Computed values

[optB88-vdW on rev-vdW-DF2 geometries] bare (0001) surface of α-Al2O3, ordered monolayer of the phosphonic acid C6H7O3P (R-PO(OH)2 → RPO3H* + H*, R = phenyl, H* on a surface anion), 3.41 molecules/nm², 2 per cell (remark: this kind of calculation missed its lab check; such changes were mostly too negative; protons moved, so the layer isn't quite the equation's product; includes a rearrangement of the surface): surface-dipole contribution to the work function change on coating (vacuum-level step, no band bending) = -0.70 eV